First-principles data

Calculations on the reaction Ru(acac)3(g) + 3/2 H2(g) → Ru(s) + 6 C2H4(g) + 3 CO2(g) (acac: acetylacetonate) with ωB97M-V with measured sublimation enthalpies (remark: this method missed its lab check) yield a reaction enthalpy at 298 K of 2.09 eV. With ωB97M-V with measured sublimation enthalpies and rev-vdW-DF2's formation energy of the solid, we obtain for the reaction Ti(N(CH3)2)2Cl2(g) + 3/2 [AlI3]2(g) + 7/2 H2(g) → TiAl(s) + 2 AlCl(g) + 2 CH3NCH2(g) + 9 HI(g) (remark: this method missed its lab check) a reaction enthalpy at 298 K of 14.81 eV. Calculations on the reaction 5 TaF5(g) + 37/8 Si2Cl6(g) + 111/8 H2(g) → Ta5Si3(s) + 25/4 SiF4(g) + 111/4 HCl(g) with ωB97M-V with measured sublimation enthalpies and rev-vdW-DF2's formation energy of the solid (remark: this method missed its lab check) yield a reaction enthalpy at 298 K of 7.68 eV. With CCSD(T) with measured sublimation enthalpies and rev-vdW-DF2's formation energy of the solid, we obtain for Al3Ta(s) formation via Ta(CH3)3Cl2(g) + 3 Al(CH3)3(g) → Al3Ta(s) + 5 C2H6(g) + 2 CH3Cl(g) a reaction enthalpy at 298 K of -2.36 eV. Calculations on the reaction 2 RhH(PF3)4(g) + 9 Al(CH3)3(g) + 7/2 H2(g) → Rh2Al9(s) + 8 PF3(g) + 18 CH3(g) + 9 CH4(g) with ωB97M-V with measured sublimation enthalpies and rev-vdW-DF2's formation energy of the solid (remark: this method missed its lab check) yield a reaction enthalpy at 298 K of 24.43 eV. With ωB97M-V with measured sublimation enthalpies and rev-vdW-DF2's formation energy of the solid, we obtain for the reaction 2 Ru(Me-amd)2(CO)2(g) + 3 SiH4(g) → Ru2Si3(s) + 6 C2H4(g) + 4 HCN(g) + 4 CO(g) + 4 H2(g) + 4 NH3(g) (Me-amd: N,N'-dimethylacetamidinate) (remark: this method missed its lab check) a reaction enthalpy at 298 K of 3.78 eV. With ωB97M-V with measured sublimation enthalpies and rev-vdW-DF2's formation energy of the solid, we obtain for the reaction Mo(N(CH3)2)4(g) + 2/3 Si3H8(g) → MoSi2(s) + 4 CH3NCH2(g) + 14/3 H2(g) (remark: this method missed its lab check) a reaction enthalpy at 298 K of -0.05 eV. Calculations on the reaction MoO2Cl2(g) + H2(g) → Mo(s) + O2(g) + 2 HCl(g) with ωB97M-V with measured sublimation enthalpies (remark: this method missed its lab check) yield a reaction enthalpy at 298 K of 3.74 eV. With ωB97M(2) with measured sublimation enthalpies and rev-vdW-DF2's formation energy of the solid, we obtain for the reaction Ni(Me-amd)2(g) + 3 SiH2Cl2(g) → NiSi(s) + 2 CH3NC(CH3)NCH2(g) + 2 SiHCl3(g) + 3 H2(g) (Me-amd: N,N'-dimethylacetamidinate) (remark: the same calculation in ωB97M-V missed its lab check) a reaction enthalpy at 298 K of 1.01 eV. With ωB97M-V with measured sublimation enthalpies and rev-vdW-DF2's formation energy of the solid, we obtain for the reaction CoH(PF3)4(g) + AlI3(g) → CoAl(s) + 4 PF3(g) + 1/2 H2(g) + 3/2 I2(g) (remark: this method missed its lab check) a reaction enthalpy at 298 K of 2.67 eV. With ωB97M(2) with measured sublimation enthalpies and rev-vdW-DF2's formation energy of the solid, we obtain for the reaction Rh(acac)(CO)2(g) + AlI3(g) + 1/2 H2(g) → RhAl(s) + CH3CCC(CH3)O(g) + 2 CO(g) + 3/2 I2(g) + H2O(g) (acac: acetylacetonate) (remark: the same calculation in ωB97M-V missed its lab check) a reaction enthalpy at 298 K of 3.48 eV. Calculations on the reaction TiCl4(g) + 4 SiH3CH3(g) → TiSi2(s) + 2 SiCl2(g) + 4 H2(g) + 4 CH4(g) with CCSD(T) with measured sublimation enthalpies and rev-vdW-DF2's formation energy of the solid yield a reaction enthalpy at 298 K of 1.14 eV. Calculations on the reaction IrH(PF3)4(g) + 5/2 (CH3)2NNH2(g) → Ir(s) + 2 HN(CH3)2(g) + 4 PF3(g) + HCN(g) + 2 NH3(g) with ωB97M(2) with measured sublimation enthalpies (remark: the same calculation in ωB97M-V missed its lab check) yield a reaction enthalpy at 298 K of 1.06 eV. Calculations on the reaction 3 MoI4(g) + 1/2 Si2Cl6(g) + 3/2 H2(g) → Mo3Si(s) + 6 I2(g) + 3 HCl(g) with CCSD(T) with measured sublimation enthalpies and rev-vdW-DF2's formation energy of the solid yield a reaction enthalpy at 298 K of 2.17 eV. Calculations on the reaction NbI5(g) + 13/4 SiH2Cl2(g) → NbSi2(s) + 5/4 SiI4(g) + 13/2 HCl(g) with ωB97M(2) with measured sublimation enthalpies and rev-vdW-DF2's formation energy of the solid (remark: the same calculation in ωB97M-V missed its lab check) yield a reaction enthalpy at 298 K of 2.46 eV. With ωB97M(2) with measured sublimation enthalpies and rev-vdW-DF2's formation energy of the solid, we obtain for the reaction Ru(Me-amd)2(CO)2(g) + 2 [Al(CH3)2Cl]2(g) → RuAl2(s) + 2 Al(CH3)Cl2(g) + 2 CH3CHNCH3(g) + CH2NH(g) + HCN(g) + 2 CO(g) + 6 CH3(g) (Me-amd: N,N'-dimethylacetamidinate) (remark: the same calculation in ωB97M-V missed its lab check) a reaction enthalpy at 298 K of 15.34 eV. Calculations on the reaction 1/2 [Cu(Me-amd)]2(g) + 8/3 [AlH(CH3)2]2(g) → CuAl(s) + 1/3 Al(Me-amd)(CH3)2(g) + 2/3 AlH2(Me-amd)(g) + 10/3 Al(CH3)3(g) + 2 H2(g) (Me-amd: N,N'-dimethylacetamidinate) with ωB97M(2) with measured sublimation enthalpies and rev-vdW-DF2's formation energy of the solid (remark: the same calculation in ωB97M-V missed its lab check) yield a reaction enthalpy at 298 K of 0.11 eV. Calculations on the reaction Sc(MeCp)3(g) + 3 Al(CH3CH(CH2)CH3)3(g) → Al3Sc(s) + 3 cyclo[C(CH2)CHCHCHCH](g) + 9 CH3C(CH2)CH3(g) + 6 H2(g) with ωB97M(2) with measured sublimation enthalpies and rev-vdW-DF2's formation energy of the solid (remark: the same calculation in ωB97M-V missed its lab check) yield a reaction enthalpy at 298 K of 11.63 eV. With CCSD(T) with measured sublimation enthalpies and rev-vdW-DF2's formation energy of the solid, we obtain for the reaction 3 Ir(CH2CHCH2)3(g) + 5 SiH4(g) → Ir3Si5(s) + 9 CH3CHCH2(g) + 11/2 H2(g) a reaction enthalpy at 298 K of -11.62 eV. Calculations on the reaction Ti(C6H6)2(g) + 3 Al(CH3)3(g) + 9/2 H2(g) → Al3Ti(s) + 2 C6H6(g) + 9 CH4(g) with ωB97M(2) with measured sublimation enthalpies and rev-vdW-DF2's formation energy of the solid (remark: the same calculation in ωB97M-V missed its lab check) yield a reaction enthalpy at 298 K of -6.80 eV. With ωB97M-V with measured sublimation enthalpies and rev-vdW-DF2's formation energy of the solid, we obtain for the reaction Ru(acac)2(CO)2(g) + Al(CH3)3(g) → RuAl(s) + 1/2 CH3CHCHC(CH3)O(g) + 3 CH3CCH(g) + 3/2 HCHO(g) + 2 CO(g) + 2 H2O(g) (acac: acetylacetonate) (remark: this method missed its lab check) a reaction enthalpy at 298 K of 6.75 eV. With CCSD(T) with measured sublimation enthalpies and rev-vdW-DF2's formation energy of the solid, we obtain for the reaction Ir(EtCp)(cod)(g) + Al(CH3CH(CH2)CH3)3(g) → IrAl(s) + cyclo[C(CCH2)CHCHCHCH](g) + 1/2 CH2CHCCH(g) + 6 CH3CCH(g) + 8 H2(g) (cod: 1,5-cyclooctadiene) a reaction enthalpy at 298 K of 16.07 eV. Calculations on the reaction 1/3 [CuI]3(g) → Cu(s) + 1/2 I2(g) with ωB97M-V with measured sublimation enthalpies (remark: this method missed its lab check) yield a reaction enthalpy at 298 K of 0.39 eV. With ωB97M-V with measured sublimation enthalpies, we obtain for the reaction 1/2 [RhCl(PF3)2]2(g) + 1/3 AlH3(N(CH3)3)(g) → Rh(s) + 1/3 AlCl3(g) + 1/3 N(CH3)3(g) + 2 PF3(g) + 1/2 H2(g) (remark: this method missed its lab check) a reaction enthalpy at 298 K of -0.43 eV. Calculations on the reaction 3 Rh(C2H4)2Cp(g) + 4 SiH4(g) → Rh3Si4(s) + 3 CpH(g) + 6 C2H4(g) + 13/2 H2(g) with ωB97M(2) with measured sublimation enthalpies and rev-vdW-DF2's formation energy of the solid (remark: the same calculation in ωB97M-V missed its lab check) yield a reaction enthalpy at 298 K of -4.23 eV. With ωB97M(2) with measured sublimation enthalpies and rev-vdW-DF2's formation energy of the solid, we obtain for the reaction Ru(Me-amd)2(CO)2(g) + 2 SiH3Cl(g) → RuSi(s) + 2 CH3NCCH2(g) + SiCl2(g) + 2 HCN(g) + 2 CO(g) + 6 H2(g) (Me-amd: N,N'-dimethylacetamidinate) (remark: the same calculation in ωB97M-V missed its lab check) a reaction enthalpy at 298 K of 7.61 eV. With ωB97M-V with measured sublimation enthalpies and rev-vdW-DF2's formation energy of the solid, we obtain for the reaction RhH(PF3)4(g) + SiHCl3(g) + 1/2 H2(g) → RhSi(s) + 4 PF3(g) + 3 HCl(g) (remark: this method missed its lab check) a reaction enthalpy at 298 K of 2.17 eV.